According to r²SCAN, La$_{2}$PtAu (space group P2$_{1}$/m, #11) has a resistivity times mean free path along worst axis of 15.6 ×10⁻¹⁶ Ω m². According to r²SCAN, C36 ZrFe2 (space group P63/mmc) has a resistivity times mean free path along worst axis of 19.5 ×10⁻¹⁶ Ω m² and a spin polarisation of current of 27 %. According to r²SCAN, TiFeGa$_{5}$ (space group P4/mmm, #123) has a resistivity times mean free path along worst axis of 22.5 ×10⁻¹⁶ Ω m². According to r²SCAN, Sc$_{3}$MgRu$_{2}$ (space group P4/mmm, #123) has a resistivity times mean free path along worst axis of 12.8 ×10⁻¹⁶ Ω m². According to r²SCAN, Ba$_{2}$Cu$_{2}$Al$_{3}$ (space group C2/m, #12) has a resistivity times mean free path along worst axis of 23.6 ×10⁻¹⁶ Ω m². According to r²SCAN, Pt$_{5}$Ga$_{3}$ (space group Pbam, #55) has a resistivity times mean free path along worst axis of 24.6 ×10⁻¹⁶ Ω m². At the r²SCAN level, LaCoRh2B (space group P4/mmm) shows a resistivity times mean free path along worst axis of 26.9 ×10⁻¹⁶ Ω m² and a spin polarisation of current of -31 %. According to r²SCAN, FeAu$_{8}$ (space group I4/mmm, #139) has a resistivity times mean free path along worst axis of 16.4 ×10⁻¹⁶ Ω m².